{"compound": "LaInS3", "space_group": "P21/m", "method": "r2SCAN meta-GGA", "r2SCAN gap without the coupling [eV]": 2.27}